[r2SCAN+rVV10] NiMn2VO6 (P1): formation energy ΔE_cp relative to the most competing phases = 25 meV atom⁻¹
[r2SCAN] LuCu5S4 (C2/c): formation energy ΔE_cp relative to the most competing phases = 35 meV atom⁻¹